Simulation summary

At the PET-MAD-S 1.6 (machine-learned potential) level, Al2PN [P-4m2, no. 115] shows an energy of mixing from AlP and AlN in the F-43m structure of 308.6 meV/atom.